First-principles data

amorphous Si3N4 surface with 4.3 NH2 nm⁻² and 4.3 NH nm⁻², reaction N-H* + Ru(tmm)(CO)3 → N-Ru(CO)3(tmm·H)* (Ru(tmm)(CO)3 = tricarbonyl(trimethylenemethane)ruthenium) at a full inhibitor layer of butanoic acid (bound by nPrCOOH + NH2* → C4H7O2* + NH3; 4.3 per nm²), 1.16 nm² cell, gas at 10 Pa | transition-state theory on optB88-vdW//r2SCAN+rVV10 (remark: not checked against measurements; from a constrained structure, not a true saddle; its edge-sharing tetrahedra may be unusually reactive; one patch of a glass that a learned potential made; the product can fall back, so it assumes a further step that takes 1 s; the slab has a lower form; the true top may be higher; with estimated vibrations) | log10 of the net rate per site in s⁻¹, ignoring competing reactions (150 °C) -32.4 | log10 of the net rate per site in s⁻¹, ignoring competing reactions (250 °C) -28.8 | log10 of the net rate per site in s⁻¹, ignoring competing reactions (350 °C) -26.3
amorphous SiO2 surface bearing 4.1 OH groups per nm², reaction [C2H3O2]* + MoO2Br2 → Br* + [C2H3O2]MoO2Br at a full inhibitor layer of acetic acid (bound by AcOH + OH* → C2H3O2* + H2O; 3.4 per nm²), 1.45 nm² cell, gas at 10 Pa | transition-state theory on HSE06-D3(BJ)//r2SCAN+rVV10 (remark: not checked against measurements; a higher saddle may lie on the way; an unconfirmed saddle; one patch of a glass that a learned potential made; the by-product is still bonded; the slab has a lower form; with estimated vibrations) | log10 of the net rate per site in s⁻¹, ignoring competing reactions (250 °C) -10.1 | log10 of the net rate per site in s⁻¹, ignoring competing reactions (400 °C) -8.1 | log10 of the net rate per site in s⁻¹, ignoring competing reactions (550 °C) -6.8